First-principles data

Experimentally, NbLiO3 (R3c) has an electron affinity of 1.5 eV. The (11-20) facet of ferroelectric NbLiO3 (7.8-Å-thick slab) was studied in PBE, where its electron affinity equals 4.1 eV.
A (110) slab of InAs (roughly 9 Å in thickness, outermost As sites occupied by N) was studied in WC, where its electron affinity equals 4.6 eV.
The (11-20) facet of trigonal Zn2CdTe3 (P3m1) (8.7-Å-thick slab) was studied in LDA, where its electron affinity equals 3.7 eV.
A 2D sheet of monoclinic Sn2HfSSe5 (Cm) (N = 2 layers) was studied in rev-vdW-DF2, where its electron affinity equals 5.8 eV.
A 2D sheet of BiSb3Se2TeS3 was studied in HSE06@PBE (remark: doubtful), where its electron affinity equals 4.3 eV.
Within HSE06, the (11-20) facet of rhombohedral ordered Hf0.5Ti0.5CoSb (R3m) (6.3-Å-thick slab) is found to have an electron affinity of 3.8 eV.
The (100) surface of SnSiO4 (Pmn21) (4.4 Å film) was studied in TPSS, where its electron affinity equals 6.7 eV.
The (11-20) facet of rhombohedral ordered MgTe0.25Se0.75 (R3m) (8.7-Å-thick slab) was studied in HSE06, where its electron affinity equals 3.2 eV.